DFT results

LuPtCu4 (space group F-43m) by DFT-LDA → unit-cell parameter a 6.817 Å, density ρ 13.09 g cm⁻³, mean distance to the closest neighbouring atom 2.541 Å
HfTiO4 (space group P21/m) by DFT (PBEsol) → unit-cell parameter a 5.255 Å, cell length b 3.355 Å, cell parameter along the c axis 7.428 Å, density ρ 7.591 g cm⁻³, mean distance to the closest neighbouring atom 1.976 Å, β (conventional cell) 104.1 degrees; vs experiment: HfTiO4 (Pbcn): density 7.21 g/cm³